Computed values

r2SCAN meta-GGA gives the Σ43 (335)[1-10] symmetric tilt grain boundary in fcc Al a distance from the center of the largest interstitial hole to the nearest nucleus of 2.19 angstrom.

r2SCAN+rVV10//rev-vdW-DF2 predicts that the reaction OBO* → BO* + O* on Rh(211) (remark: the same calculation in rev-vdW-DF2 missed its lab check; the barrier may be too low, as DFT didn't follow the whole path; the slab's lower magnetic state isn't used) has an activation energy (E_a) relative to the adsorbed reactant state of 1.54 eV.

r2SCAN meta-GGA gives the fault with slip vector ½ × 1/6[112̄] on (111) in a random fcc Ir₀.₇₅Pt₀.₂₅ alloy (without segregation) (remark: not checked against measurements) a generalised stacking fault energy of 542 mJ/m².

r2SCAN+rVV10//rev-vdW-DF2 predicts that solid Ti(C7H7)(C5H5) (C7H7 has SMILES C1=CC=C[CH-]C=C1) (molecular crystal, space group Pnma, 4 formula units per primitive cell, hypothetical packing copied from the Zr analogue) (remark: the same calculation in rev-vdW-DF2 missed its lab check on differences between like compounds; melting and decomposition are ignored) has a log10 of the vapor pressure in Pa at 25 °C of -3.0, a log10 of the vapor pressure in Pa at 75 °C of -0.4, a log10 of the vapor pressure in Pa at 125 °C of 1.4, a log10 of the vapor pressure in Pa at 175 °C of 2.9 and a T_subl at p_sat = 1 Torr of 420 K.